Simulation summary

crystal & system & method & Bader charge of the Co atom [e] & sum of the Bader charges of the ligands [e] & outward displacement of the Co atom [Å] & shortest bond distance from the Co atom to the surface [Å] & number of remaining Co–surface bonds \\
\hline
CoO (100) surface, no adsorbates & top Co atom (originally bonded to 5 O) carrying 1 CH3COO (the surface has 1 H on its O atoms), A = 1.42 nm² per surface cell & r2SCAN+rVV10 & 1.34 & -0.74 & 0.12 & 2.05 & 4 \\